First-principles data

the study of a defect (r2SCAN, against HSE06's band edges) predicts that an Al_{i} center in Hf7 O16 Si1 in P1, no. 1 has a defect's formation energy in mid-gap, under the growth that favours it of -0.34 eV and an interstitial's formation energy in mid-gap, from its element of -1.64 eV.

r2SCAN+rVV10, against HSE06's band edges gives interstitial F in Mg3HgTe4 in P-43m a defect's donor level, below the conduction-band bottom of 1.54 eV, a defect's acceptor level, above the valence-band top of 0.45 eV and a defect's deepest level, from the nearer band edge of 0.45 eV.

r2SCAN gives jeppeite (potassium hexatitanate) a formation energy of -3.20 eV per atom.

PBEsol gives the (112) surface of YZr2N3 in I4/mmm a surface energy of 1.80 J/m².

HSE06 gives BaCdS2 in Pnma a theoretical band gap of 2.64 eV.

r2SCAN predicts that a Ba4 O3(0001) slab in R-3m, no. 166 (remark: on (0001), with the saddle 0.15 eV below the gas) has a barrier to splitting gaseous NH3 in r2SCAN of 0.00 eV.

r2SCAN+rVV10 gives As1 P1 Sn1 Zn1 in I212121, no. 24 a net magnetic moment of 0.00 μB per atom.

r2SCAN+rVV10 predicts that 1T-zirconium ditelluride has a surface energy of the lowest termination of the easiest face of 0.18 J/m² and a work function of the lowest termination of the easiest face of 5.04 eV.

r2SCAN gives a neutral V_{Ti} center in titanium arsenide in P63/mmc, no. 194 an energy of a vacancy of the least electronegative element of 2.33 eV and a change of the net moment by a vacancy of 0.00 μB.

r2SCAN+rVV10 gives Rb1 Ru2 S2 in I4/mmm, no. 139 a shear modulus of 45 GPa and a Young's modulus of 112 GPa.

r2SCAN predicts that Al1 Zr36 in P-3m1, no. 164 (spin polarization neglected) has a volume of 23.5 Å³ per atom.

r2SCAN predicts that As2 O6 Pb1 in P-31m, no. 162 has a volume of 12.7 Å³ per atom.

r2SCAN gives an As4 La3 Rh7(001) slab in C2/m, no. 12 a surface energy of 1.13 J/m².

r2SCAN predicts that the (010) surface of AlSbO4 in Cmmm has an ionization potential of 8.06 eV.

r2SCAN gives a neutral S vacancy in TlMo3S3 in P63/m a change of the net moment by a vacancy of 0.00 μB.

r2SCAN gives a He_{i} center in Al1 In7 P8 in F-43m, no. 216 a binding energy of one added He atom of -0.65 eV, a volume that one added He atom takes up of 3.3 Å³ and a change of the cell's net moment with one He atom added of 0.00 μB.

r2SCAN+rVV10 predicts that Ba11 In6 O3 in I4/mcm, no. 140 has an elongation of the equilibrium shape of 1, a flatness of the equilibrium shape of 1.069, a share of the equilibrium shape on its main form of face of 22 %, a mean surface energy of the equilibrium shape of 0.67 J/m², a formation energy of a 5 nm particle of -1.074 eV per atom and a sphericity of the equilibrium shape of 0.97.

r2SCAN gives a Ni1 Pd1 Si1(20-21) slab in P-62m, no. 189 (spin polarization neglected) a work function of 4.80 eV.

r2SCAN+rVV10 predicts that a Ba1 In2 Te4(011) slab in Cccm, no. 66 has an ionization potential of 5.75 eV.

r2SCAN gives the (01-12) surface of Pd12Au6Sn in R-3 a work function of 5.07 eV.

the study of adsorption in HSE06 (starting from r2SCAN's structures) gives the (30-1) surface of Cd2Ge2AsP3 in C2 (slab: large) an adsorption energy of CO by HSE06 of -0.42 eV.

r2SCAN gives a N5 Zr4(201) slab in C2/m, no. 12 an adsorption energy of H by r2SCAN of -0.45 eV.

PBEsol gives LaRuSi3 in I4mm a shear modulus of 67 GPa and a Young's modulus of 170 GPa.

r2SCAN predicts that a Ge15 Rh1 Se8 Te8(03-2) slab in P1, no. 1 has a surface energy of 0.22 J/m².